First-principles data

HfWCSi in R3m, rhombohedral was studied in LDA, where its ΔE<sub>f</sub> equals -0.38 eV per atom.